- RhIrCa in Imma: WC electronic DOS in a window of about ±0.2 eV centered on the Fermi energy 0.965 states/eV per atom
- PtSnHf$_2$Se$_8$ in P2/m, uniaxial strain ε = +2.4% along [100]: rVV10 wavenumber of the lowest-lying optical phonon at the Brillouin zone centre (negative if imaginary) -52.00 1/cm
- Cu3Au-type Ir$_3$Hf: PET-MAD-S 1.6 (machine-learned potential) maximum zone-centre vibrational frequency of the computational cell 189.6 1/cm
- B2 PtSc in Pm$\bar{3}$m: PET-OMAD-S (machine-learned potential) Poisson's ratio (Voigt–Reuss–Hill average) 0.365, longitudinal wave velocity of the polycrystalline aggregate 4.078 km s⁻¹, polycrystalline shear wave velocity 1.882 km s⁻¹, Debye temperature Θ$_D$ from the average sound velocity 244.0 K; vs observed: Debye temperature = 227 K (CsCl type, calorimetric, extrapolated to 0 K)
- TaAsO$_5$ in P4/nmm, uniaxial strain ε = -1.2% along [110]: DFT (r2SCAN) ΔE vs. the undeformed cell 0.917 meV per atom, σ$_{uniaxial}$ (tensile > 0) -1.907 GPa
- AlGa$_4$BN$_6$ in R3, ε = +2% along [0001], all other strain components zero: HSE06+BSE RI at 589 nm (incl. excitons) 2.332
- ScGaCu$_2$Te$_4$ in I$\bar{4}$, lattice parameters set to Cu$_2$GaAlTe$_4$ values: mBEEF theoretical minimum vertical band gap 1.216 eV
- AgBC$_4$P$_4$ in P$\bar{4}$3m: PET-OMAD-S (machine-learned potential) volume 27.4 Å³/atom
- BaHN in I4mm: PET-OMAD-S (machine-learned potential) K$_0$ 45 GPa
- ZnMo$_2$Ti$_3$ in Cmmm: rSCAN electronic DOS in a window of about ±0.2 eV centered on the Fermi energy 0.856 states/eV per atom
- BiMg$_2$CaAs in P3m1: DFT (r2SCAN) single-crystal elastic constant C13 23.26 GPa, single-crystal elastic constant C33 80.33 GPa, single-crystal elastic constant C44 34.50 GPa, Poisson's ratio (Voigt–Reuss–Hill average) 0.221, longitudinal wave velocity of the polycrystalline aggregate 4.348 km s⁻¹, polycrystalline shear wave velocity 2.602 km s⁻¹
- H2Sn2SOI2 in Cm: rVV10 (remark: without LO-TO splitting) ω$_{max}$(Γ) 3528 1/cm
- PdSrSb in P$\bar{6}$m2, uniaxial strain ε = +3% along [1$\bar{1}$00]: LAK volume 28.6 Å³/atom
- InFe$_2$B$_2$ in Cmmm, lattice parameters set to Fe$_2$AlB$_2$ values: r2SCAN+rVV10 magnetic moment 0.58 μ_B/atom
- MgCs$_2$C$_2$O$_6$ in R$\bar{3}$m: DFT (PBEsol) (remark: doubtful: it relaxed to a cell whose proportions differ from the given one's by over 8%) average electron effective mass 0.80 m0
- SnNi in P6$_3$/mmc, uniaxial strain ε = +0.75% along [0001]: DFT (PBEsol) (remark: without LO-TO splitting) ω$_{max}$(Γ) 256 1/cm